Si: silicon with 1 In and 2 Si added, in charge state +2, structure 5bba5c / PBEsol / energy from the start: -1.38 eV